Simulation summary

Q: What does DFT (r2SCAN) give for TiMoNi6 (Pmm2)?
A: The average Bader charge of Ti is 1.47 e, the average Bader charge of Mo is 0.76 e and the average Bader charge of Ni is -0.37 e.

Task: estimate the r2SCAN+rVV10 result for Ag₂MgP₂S₆ (C2/c).
Answer: average Bader charge of Ag 0.42 e, average Bader charge of Mg 1.70 e, average Bader charge of P 1.24 e and average Bader charge of S -0.84 e